First-principles data

r²SCAN + spin-orbit coupling run on CsBeAs (C2/m) finished: valence-band spin-splitting energy = 0.00 meV, α (VB spin splitting) = 0.00 eV Å, spin-orbit-induced spin splitting in the conduction band = 0.00 meV, spin-splitting coefficient αCB = 0.00 eV Å
DFT (r2SCAN) run on Zn11AgY (C2/m) finished: ε2^inter(3 eV) = 17, ε2^inter(5 eV) = 4.6
r²SCAN + spin-orbit coupling run on AgNbO3 (R-3) finished: bandgap (r2SCAN, SOC included) = 2.66 eV; vs experiment: AgNbO3 (perovskite): band gap = 2.8 eV
DFT (r2SCAN) run on MgCrN2 (Pna21) finished: saturation magnetisation μ_0M_s = 0.50 T, spin polarisation at the Fermi level = 100 %